DFT results

r2SCAN predicts that TaCuSn (#194) (remark: without LO-TO splitting) has a highest phonon wavenumber at q = 0 (without LO–TO splitting) of 204 1/cm.

In experiments on Cu3Al (phase not stated), the formation enthalpy is -16.8 kcal/mol (298 K). rSCAN gives Cu₃Al (#194) (remark: doubtful: it includes the strain energy of another functional's geometry) an E_form of -0.19 eV per atom.